First-principles data

Calculations on GaZn2Ru (space group P63/mmc, no. 194) with PET-OMat-S (machine-learned potential) yield a C44 of 29.72 GPa, a Poisson's ratio (Hill) of 0.362, a polycrystalline longitudinal sound velocity of 4.391 km s⁻¹, a S-wave velocity of the polycrystalline material of 2.040 km s⁻¹ and an elastic Debye temperature θ_D of 273.0 K.

With MACE-MPA-0 (machine-learned potential), we obtain for ZnCuNiSr (space group R3m, no. 160) a C44 of 13.24 GPa, a Poisson's ratio (Hill) of 0.272, a polycrystalline longitudinal sound velocity of 3.833 km s⁻¹, a S-wave velocity of the polycrystalline material of 2.146 km s⁻¹ and an elastic Debye temperature θ_D of 258.4 K.

Calculations on Cu2Pt3Sr (space group P6/mmm, no. 191) with GGA-PBEsol yield a C44 of 64.55 GPa, an unscreened plasma energy averaged over polarisation directions of 3.844 eV, a Drude ħω_p (ab-plane component) of 3.764 eV, a free-carrier plasma energy in the c direction of 3.999 eV, a product of resistivity and electron mean free path, averaged over directions of 16.97 10⁻¹⁶ Ω m² and a ρλ figure of merit for basal-plane transport of 16.91 10⁻¹⁶ Ω m².

With MACE-MPA-0 (machine-learned potential), we obtain for NbVHf2N4 (space group P3m1, no. 156) a C44 of 123.1 GPa, a Poisson's ratio (Hill) of 0.267, a polycrystalline longitudinal sound velocity of 6.464 km s⁻¹, a S-wave velocity of the polycrystalline material of 3.647 km s⁻¹ and an elastic Debye temperature θ_D of 547.1 K.

With SevenNet-l3i5 (machine-learned potential), we obtain for SnBaLi2O4 (space group I-42m, no. 121) a C44 of 25.36 GPa, a Poisson's ratio (Hill) of 0.308, a polycrystalline longitudinal sound velocity of 4.730 km s⁻¹, a S-wave velocity of the polycrystalline material of 2.489 km s⁻¹ and an elastic Debye temperature θ_D of 338.9 K.

Calculations on GaCuMg2Se4 (space group I-42m, no. 121) with PET-OMAD-S (machine-learned potential) yield a C44 of 24.88 GPa, a Poisson's ratio (Hill) of 0.340, a polycrystalline longitudinal sound velocity of 4.307 km s⁻¹, a S-wave velocity of the polycrystalline material of 2.121 km s⁻¹ and an elastic Debye temperature θ_D of 246.7 K.

With SevenNet-0 (machine-learned potential), we obtain for Ag2SrS2 (space group P-3m1, no. 164) a C44 of 17.95 GPa, a Poisson's ratio (Hill) of 0.347, a polycrystalline longitudinal sound velocity of 3.904 km s⁻¹, a S-wave velocity of the polycrystalline material of 1.891 km s⁻¹ and an elastic Debye temperature θ_D of 223.1 K.

Calculations on Hg8S3Se5 (space group R3m) with GGA-PBEsol yield a C44 of 12.67 GPa, a Poisson's ratio (Hill) of 0.376, a polycrystalline longitudinal sound velocity of 3.055 km s⁻¹, a S-wave velocity of the polycrystalline material of 1.363 km s⁻¹ and an elastic Debye temperature θ_D of 151.7 K.

With PET-OMAD-S (machine-learned potential), we obtain for MgCs2I2Cl2 (space group I4/mmm, no. 139) a C44 of 1.17 GPa, a largest normal-mode wavenumber at the simulation cell's Brillouin-zone center of 218.1 1/cm, an energy of mixing ΔE_mix (reference states: Cs2MgCl4 and Cs2MgI4, both in space group I4/mmm) of -14.11 meV per atom, a Poisson's ratio (Hill) of 0.343, a polycrystalline longitudinal sound velocity of 2.356 km s⁻¹ and a S-wave velocity of the polycrystalline material of 1.150 km s⁻¹.

With GGA-PBEsol, we obtain for PtNiGa (space group P63/mmc) a C44 of 55.51 GPa, a Poisson's ratio (Hill) of 0.344, a polycrystalline longitudinal sound velocity of 4.790 km s⁻¹, a S-wave velocity of the polycrystalline material of 2.336 km s⁻¹ and an elastic Debye temperature θ_D of 332.2 K.

Calculations on SrPdCd (space group P-6m2) with SevenNet-l3i5 (machine-learned potential) yield a C44 of 15.38 GPa, a Poisson's ratio (Hill) of 0.351, a polycrystalline longitudinal sound velocity of 2.948 km s⁻¹, a S-wave velocity of the polycrystalline material of 1.413 km s⁻¹ and an elastic Debye temperature θ_D of 158.2 K.

With GFN1-xTB (tight binding), we obtain for SnGeSi4 (space group P3m1, no. 156) a C44 of 29.62 GPa, a Poisson's ratio (Hill) of 0.302, an estimated Vickers hardness (empirical correlation) of 5.077 GPa, a polycrystalline longitudinal sound velocity of 5.809 km s⁻¹, a S-wave velocity of the polycrystalline material of 3.092 km s⁻¹ and an elastic Debye temperature θ_D of 357.1 K.

Calculations on Ga2Sc3N5 (space group R3m) with MACE-MPA-0 (machine-learned potential) yield a C44 of 23.30 GPa, a Poisson's ratio (Hill) of 0.358, a polycrystalline longitudinal sound velocity of 6.316 km s⁻¹, a S-wave velocity of the polycrystalline material of 2.969 km s⁻¹ and an elastic Debye temperature θ_D of 417.4 K.

Calculations on Hf4AuN2S (space group P-6m2) with PET-OMat-S (machine-learned potential) yield a C44 of 99.09 GPa, a Poisson's ratio (Hill) of 0.280, a polycrystalline longitudinal sound velocity of 4.601 km s⁻¹, a S-wave velocity of the polycrystalline material of 2.543 km s⁻¹ and an elastic Debye temperature θ_D of 340.6 K.

Calculations on Ga2AgLiS4 (space group I-4, no. 82) with MACE-MPA-0 (machine-learned potential) yield a C44 of 30.74 GPa, a Poisson's ratio (Hill) of 0.312, a polycrystalline longitudinal sound velocity of 4.586 km s⁻¹, a S-wave velocity of the polycrystalline material of 2.397 km s⁻¹ and an elastic Debye temperature θ_D of 287.6 K.

Calculations on CuCo2Nb (space group Fm-3m, no. 225) with HSE03 (remark: doubtful: a missing or small moment may come from starting with too little spin, or none) yield a C44 of 136.3 GPa.

With GFN1-xTB (tight binding), we obtain for B4P2AsSb (space group P-4m2, no. 115) a C44 of 130.8 GPa, a Poisson's ratio (Hill) of 0.192, an estimated Vickers hardness (empirical correlation) of 17.27 GPa, a polycrystalline longitudinal sound velocity of 7.989 km s⁻¹, a S-wave velocity of the polycrystalline material of 4.932 km s⁻¹ and an elastic Debye temperature θ_D of 683.2 K.

Calculations on AlYSc2O6 (space group R-3, no. 148) with PET-MAD-S 1.6+D3(BJ) (machine-learned potential) yield a C44 of 60.12 GPa, a Poisson's ratio (Hill) of 0.274, a polycrystalline longitudinal sound velocity of 8.021 km s⁻¹, a S-wave velocity of the polycrystalline material of 4.476 km s⁻¹ and an elastic Debye temperature θ_D of 653.9 K.

Calculations on HfPtAl (space group P63/mmc) with SevenNet-0 (machine-learned potential) yield a C44 of 30.53 GPa, a Poisson's ratio (Hill) of 0.408, a polycrystalline longitudinal sound velocity of 3.942 km s⁻¹, a S-wave velocity of the polycrystalline material of 1.557 km s⁻¹ and an elastic Debye temperature θ_D of 203.4 K.

With GGA-PBEsol, we obtain for ordered Mg0.75Hg0.25O (space group P-43m, no. 215) a C44 of 52.53 GPa, a Poisson's ratio (Hill) of 0.365, a polycrystalline longitudinal sound velocity of 5.421 km s⁻¹, a S-wave velocity of the polycrystalline material of 2.498 km s⁻¹ and an elastic Debye temperature θ_D of 355.1 K.

Calculations on GaNb2Hf2 (space group I4/mmm, no. 139) with PET-OMat-S (machine-learned potential) yield a C44 of 54.50 GPa, a Poisson's ratio (Hill) of 0.336, a polycrystalline longitudinal sound velocity of 4.194 km s⁻¹, a S-wave velocity of the polycrystalline material of 2.082 km s⁻¹ and an elastic Debye temperature θ_D of 260.0 K.

With GGA-PBEsol, we obtain for ordered SnSe0.2Te0.8 (space group R-3m, no. 166) a C44 of 50.15 GPa, a Poisson's ratio (Hill) of 0.245, a polycrystalline longitudinal sound velocity of 3.676 km s⁻¹, a S-wave velocity of the polycrystalline material of 2.136 km s⁻¹ and an elastic Debye temperature θ_D of 227.0 K.

With PET-OMat-S (machine-learned potential), we obtain for ZnLiZrHf (space group P4mm, no. 99) a C44 of 54.56 GPa, a Poisson's ratio (Hill) of 0.348, a polycrystalline longitudinal sound velocity of 3.825 km s⁻¹, a S-wave velocity of the polycrystalline material of 1.847 km s⁻¹ and an elastic Debye temperature θ_D of 234.4 K.

Calculations on VHfTaN3 (space group P-6, no. 174) with SevenNet-0 (machine-learned potential) yield a C44 of 47.00 GPa, a Poisson's ratio (Hill) of 0.396, a polycrystalline longitudinal sound velocity of 5.383 km s⁻¹, a S-wave velocity of the polycrystalline material of 2.230 km s⁻¹ and an elastic Debye temperature θ_D of 334.2 K.